[DD-RSH-CAM] Sr2CdO3 in P-3m1, trigonal: theoretical minimum direct band gap = 4.799 eV
[DFT-HSE06] IrAsTe in Pmn21: theoretical minimum direct band gap = 1.923 eV, reciprocal of the direction-averaged inverse hole effective mass = 0.256 mₑ
[DFT-HSE06] W4Se5Te3 in P3m1, trigonal: theoretical minimum direct band gap = 0.882 eV
[DFT-HSE06] Ca4NPTe in Cmcm: theoretical minimum direct band gap = 1.867 eV
[DD-RSH-CAM] BaV2PdO8 in P-3, trigonal, biaxially strained by +1% in the (11-20) plane: theoretical minimum direct band gap = 4.548 eV
[HSEsol] SrCaNI in P-6m2, hexagonal: theoretical minimum direct band gap = 3.077 eV
[DFT-PBEsol] CsAlSe2 in Ama2, orthorhombic, in the CsAlTe2 lattice: theoretical minimum direct band gap = 2.411 eV
[WC] TiSiC2 in R3m, rhombohedral, at p = 1.5 GPa: theoretical minimum direct band gap = 1.352 eV
[r2SCAN+rVV10] AsF3 in Pna21: theoretical minimum direct band gap = 5.817 eV
[M06] In2AlP2As in P3m1, -4.5% biaxial strain in the (0001) plane: theoretical minimum direct band gap = 2.158 eV
[HISS] Hf5ZrO6 in P-6 (remark: doubtful): theoretical minimum direct band gap = 0.305 eV
[DFT-HSE06] FrCdCl3 in Pm-3m, cubic: theoretical minimum direct band gap = 3.565 eV